Simulation summary

Within PBE, Cd2AsI [R3m, No. 160] is found to have an average volume per atom of 36 A^3/atom.
Within PBEsol, Ti3NbO8 [C2/m, No. 12] (+2.4% biaxial strain parallel to (001)) is found to have an average volume per atom of 11 A^3/atom.